{"compound": "WSSe/WSSe bilayer whose lower layer has its Se side up and upper layer its Se side down (S-W-Se then Se-W-S from the bottom), stacked midway between AbA BcB and AbA CaC", "system": "at +4% biaxial strain, sites lettered from the bottom, anions in capitals", "method": "optB86b-vdW", "remark": "not checked against measurements; sensitive to the choice of valence shells", "total energy minus that of the AbA BcB stacking sequence [meV per unit cell]": 16.75, "interlayer spacing d (between the facing atomic planes) [Å]": 3.304}